When a short-circuited SrRuO₃/PbTiO₃/SrRuO₃ (001) capacitor with a tetragonal P4mm film and RuO₂-terminated electrodes (17-cation-layer film, PbO termination, biaxial epitaxial strain of -3%, SrRuO₃ (cubic perovskite) strained to the film lattice, abrupt monodomain model, polarization pointing from the first layer to the last) is calculated with r²SCAN+rVV10 (remark: not checked against measurements), the Bader charge averaged over the cations in cation plane 1 is 1.46 e, the Bader charge averaged over the cations in cation plane 2 is 2.27 e, the Bader charge averaged over the cations in cation plane 3 is 1.43 e, the Bader charge averaged over the cations in cation plane 4 is 2.27 e, the Bader charge averaged over the cations in cation plane 5 is 1.43 e and the Bader charge averaged over the cations in cation plane 6 is 2.27 e.
When a short-circuited SrNbO₃/PbZr₀.₅Ti₀.₅O₃/SrNbO₃ (001) capacitor with a tetragonal P4mm film and NbO₂-terminated electrodes (17 cation planes thick, ending in PbO, ordered alloy, cubic perovskite SrNbO3 strained to fit the film, abrupt single-domain model, planes counted from the interface that the polarization points away from) is calculated with r²SCAN+rVV10 (remark: not checked against measurements), the Bader charge averaged over the cations in cation plane 1 is 1.42 e, the Bader charge averaged over the cations in cation plane 2 is 2.45 e, the Bader charge averaged over the cations in cation plane 3 is 1.40 e, the Bader charge averaged over the cations in cation plane 4 is 2.46 e, the Bader charge averaged over the cations in cation plane 5 is 1.40 e and the Bader charge averaged over the cations in cation plane 6 is 2.45 e.
When a short-circuited SrVO₃/PbTiO₃/SrVO₃ (001) capacitor with a tetragonal P4mm film and SrO-terminated electrodes (17 cation planes thick, ending in TiO2, cubic perovskite SrVO3 strained to fit the film, abrupt single-domain model, planes counted from the interface that the polarization points away from) is calculated with r²SCAN+rVV10 (remark: not checked against measurements), the Bader charge averaged over the cations in cation plane 1 is 2.30 e, the Bader charge averaged over the cations in cation plane 2 is 1.43 e, the Bader charge averaged over the cations in cation plane 3 is 2.31 e, the Bader charge averaged over the cations in cation plane 4 is 1.43 e, the Bader charge averaged over the cations in cation plane 5 is 2.31 e and the Bader charge averaged over the cations in cation plane 6 is 1.44 e.
When a shorted capacitor of polar (Pca21) HfO2 (111) between Rh(111) electrodes (6 cation planes thick, fcc Rh strained to fit the film, abrupt single-domain model, polarization counted from cubic fluorite, planes counted from the interface that the polarization points away from) is calculated with r²SCAN+rVV10 (remark: not checked against measurements), the Bader charge averaged over the cations in cation plane 1 is 2.59 e, the Bader charge averaged over the cations in cation plane 2 is 2.66 e, the Bader charge averaged over the cations in cation plane 3 is 2.66 e, the Bader charge averaged over the cations in cation plane 4 is 2.66 e, the Bader charge averaged over the cations in cation plane 5 is 2.66 e and the Bader charge averaged over the cations in cation plane 6 is 2.54 e.